HSE06 run on LaPd2GeSb in P4/nmm finished: average DOS within approximately ±0.2 eV of the Fermi level = 0.336 states/eV per atom
HSE12s run on TlHgCsCl6 in P312 finished: computed minimum vertical band gap = 3.544 eV